{"formula": "cubic Mg₄Pt₄Zn₃In", "sg": "No. 215", "xc": "vdW-DF-cx", "remark": "doubtful: it includes the strain energy of another functional's geometry", "energy of mixing ΔE_mix (reference states: MgPtIn and MgPtZn, both in space group F4̄3m) [meV/atom]": 18.05}